Simulation summary

Task: estimate the HSE06 + SOC result for electrons in BaCa2(AsO4)2 (R-3).
Answer: thermopower at 900 K for a doping level of 1e+18 cm⁻³ -529 uV/K, thermopower at 900 K for a doping level of 1e+19 cm⁻³ -333 uV/K and thermopower at 900 K for a doping level of 1e+20 cm⁻³ -152 uV/K

Q: What does r²SCAN give for CaMg5As4 (P-3m1)?
A: The F_vib(50 K) is 35 meV/atom, the F_vib(100 K) is 32 meV/atom, the F_vib(200 K) is 15 meV/atom, the F_vib(298 K) is -12 meV/atom, the F_vib(600 K) is -137 meV/atom and the F_vib(1000 K) is -363 meV/atom.

Task: estimate the r²SCAN + SOC result for Sc3SnB (Pm-3m) (remark: The undoped crystal's own electrons and holes change the coefficient by 10 μV/K or more up to 10²¹ per cm³ at 300 K, up to 10²¹ at 600 K and up to 10²¹ at 900 K, and the second set's often at heavier doping and lower temperature too. Those values hang on the overlap, and on giving electrons and holes the same relaxation time. r2SCAN can close a real gap. HSE06 gives these bands no gap).
Answer: undoped Seebeck coefficient at room temperature in the density-of-states scattering model 26 uV/K, undoped Seebeck coefficient at 600 K in the density-of-states scattering model 18 uV/K and undoped Seebeck coefficient at 900 K in the density-of-states scattering model 18 uV/K

Task: estimate the r²SCAN and r²SCAN+rVV10 result for Ba2S3 (I41md) (remark: signs depend on the cell's orientation).
Answer: linear electrooptic coefficient r33 (ionic term) -0.86 pm/V, linear electrooptic coefficient r51 (ionic term) 1.61 pm/V and linear electrooptic coefficient r13 (ionic term) 0.61 pm/V